atomic N adsorbed on a free monolayer of h-BN, adsorbate loading of 0.74 per nm² / r2SCAN+rVV10 / shortest N(ads)–N(surf) bond: 1.53 angstrom / shortest adsorbate–surface N–B distance: 1.51 angstrom